L12 Ir3Ti in Pm-3m, no. 221; PBEsol+SOC; near-Fermi-level density of states (DOS, window half-width ≈ 0.4 eV): 0.702 states/eV per atom
CaMgZn2Al2 in P-3m1, neutral Ca-on-Mg antisite, 36-atom cell; DFT-PBEsol; near-Fermi-level density of states (DOS, window half-width ≈ 0.4 eV): 0.408 states/eV per atom
InZnHfSc in P4mm, no. 99; optPBE-vdW; near-Fermi-level density of states (DOS, window half-width ≈ 0.4 eV): 0.800 states/eV per atom
Pt3Zr2Si4 in Cmce, no. 64; DFT-PBEsol; near-Fermi-level density of states (DOS, window half-width ≈ 0.4 eV): 0.347 states/eV per atom; Voigt–Reuss–Hill shear modulus: 82.00 GPa; Young's modulus E in the Hill approximation: 216.2 GPa; Poisson's ratio from the Hill-averaged bulk and shear moduli: 0.319; longitudinal wave speed cL in a polycrystal: 5.406 km s⁻¹; aggregate shear-wave velocity VS: 2.789 km s⁻¹